At the PBEsol+DMFT level, the (001) facet of vanadium palladium nickel germanide VPd$_2$NiGe$_2$ [P$\bar{4}$m2] (6.6 Å thick) shows a calculated bandgap of 0.00 eV.
According to HSE12s, a neutral Fe monovacancy (VFe) in intermetallic FePd$_7$ [Fm$\bar{3}$m] (supercell of 32 atoms) has an electronic density of states near the Fermi level (within about 0.4 eV) of 0.447 states/eV per atom, a spin polarisation of the electronic states near the Fermi level of -68.83 %, a M$_{tot}$ per cell of 22.3 μ_B and a maximum atom-resolved spin moment of 4.058 μ_B.
At the r²SCAN level, a Hf atom occupying a La lattice site (HfLa) (site 2 of 2) in lanthanum tungsten oxide La$_2$W$_2$O$_9$ [P$\bar{1}$] (1 in every 4 substituted) (remark: doubtful: the result may have an error that comes from the set-up or the analysis) shows a maximum atom-resolved spin moment of 0.186 μ_B.
According to HSE, BaCa$_2$O$_{12}$Sr$_3$Tc$_2$ [P$\bar{4}$] (remark: doubtful: it includes the strain energy of another functional's geometry) has a ΔE$_{mix}$ vs. I4/m Ba$_2$CaTcO$_6$ and I4/m Sr$_2$CaTcO$_6$ of 5.200 meV atom⁻¹.